Computed values

Calculations on CaZrO3 [Cm] (-1.6% biaxial strain in the (010) plane) with r2SCAN yield a first-shell Zr bond distance (max.) of 2.264 Å and a strain along the (010) plane normal of 1.516 %.
Calculations on CuZr [#8] (biaxially strained by -1% in the (001) plane) with r2SCAN yield a first-shell Zr bond distance (max.) of 3.329 Å and a strain along the (001) plane normal of 1.173 %.